First-principles data

compound & system & functional & remark & result \\
\hline
substrate-free Hf$_{0.5}$Zr$_{0.5}$O$_2$ film 6 cation layers thick, cut parallel to the (001) plane of the tetragonal P42/nmc crystal & top and bottom each with 2 replacement(s) of one O by 2 F per 26 Å² cell, alternating atomic layers of Hf and Zr, (hkl) in the 3.6 × 3.6 × 5.2 Å setting & r2SCAN+rVV10 & not checked against measurements; the film left that phase as it relaxed, and what it became depends on the search & mean nearest-neighbor cation–anion distance in cation layer 1 from the surface (two-face average) 2.148 Å; mean nearest-neighbor cation–anion distance in cation layer 2 from the surface (two-face average) 2.142 Å; mean nearest-neighbor cation–anion distance in cation layer 3 from the surface (two-face average) 2.159 Å \\
free-standing ZrO$_2$ slab (parent phase: monoclinic P21/c, orientation: ($\bar{1}$01), cation layers: 8) & 35 Å² surface cell, 5 H$_2$O added to each of the top and bottom faces & r2SCAN+rVV10 & not checked against measurements & mean nearest-neighbor cation–anion distance in cation layer 1 from the surface (two-face average) 2.144 Å; mean nearest-neighbor cation–anion distance in cation layer 2 from the surface (two-face average) 2.145 Å; mean nearest-neighbor cation–anion distance in cation layer 3 from the surface (two-face average) 2.144 Å; mean nearest-neighbor cation–anion distance in cation layer 4 from the surface (two-face average) 2.143 Å \\
substrate-free HfO$_2$ film 6 cation layers thick, cut parallel to the (110) plane of the tetragonal P42/nmc crystal & reference cell for hkl: 3.6 × 3.6 × 5.2 Å, adsorbate loading per face: 3 H$_2$O per 26 Å² & r2SCAN+rVV10 & not checked against measurements & mean nearest-neighbor cation–anion distance in cation layer 1 from the surface (two-face average) 2.184 Å; mean nearest-neighbor cation–anion distance in cation layer 2 from the surface (two-face average) 2.122 Å; mean nearest-neighbor cation–anion distance in cation layer 3 from the surface (two-face average) 2.148 Å \\